Y5BSe4 (space group I4/m), Sc replacing Y (next to 2 B and 4 Se), site fraction 1/15 by r²SCAN+SOC (remark: doubtful: it includes the strain energy of another functional's geometry) -> substitution energy 0.62 eV
Ti3S5Te (space group P3m1), P replacing Te, site fraction 1/4 by rVV10 -> substitution energy 0.50 eV
gamma-TaNO, Ir replacing Ta (next to 3 N and 3 O), site fraction 1/12 by DFT-PBEsol (remark: doubtful: it relaxed to a cell whose proportions differ from the given one's by over 8%) -> substitution energy 7.57 eV
intermetallic La3PdCu3 (space group C2), Ba replacing La (12-fold site), site fraction 1/15 by DFT-r2SCAN -> substitution energy 0.80 eV
alpha-AlAgO2, As replacing O, site fraction 1/14 by SevenNet-0 (machine-learned potential) -> substitution energy 4.93 eV
Hg6SSe5 (space group P1), Br replacing Se (site 5 of 5), site fraction 1/10 by DFT (LDA) (remark: doubtful: it includes the strain energy of another functional's geometry) -> substitution energy 0.05 eV
Mn6CN2 (space group P-31m), Cl substituting for N, 1 in 6 by DFT-HSE06 (remark: doubtful: it includes the strain energy of another functional's geometry) -> substitution energy 0.16 eV
MoO3 (space group Pnna), N substituting for O (next to 2 Mo), 1 in 24 by DFT-r2SCAN -> substitution energy 4.79 eV